Computed values

HSE06 gives Ge on Sb's site in Ca5Ga2Sb6 [Pbam] (site 4h at 0.02 0.4 0.5) (remark: further charges may be stable) a (0/-) level relative to the valence band maximum of 0.18 eV and a (0/-) level's depth below the conduction band minimum of 0.19 eV.
HSE06 gives interstitial sodium diffusion in cadmium(II) telluride (CdTe) (zinc-blende, 1+ charge state) (remark: this method missed its lab check) a migration barrier in all three dimensions of 0.58 eV.
r2SCAN+rVV10 predicts that the (001) surface of C6H6Cl2FeN2S2 [C2/c] (ending in S over H, from the bulk band edges) has an EA of 2.66 eV.
r2SCAN predicts that the (101) surface of ErZnAsO [P4/nmm] (ending in Er over ZnO) has a specific surface energy of 0.96 J m⁻².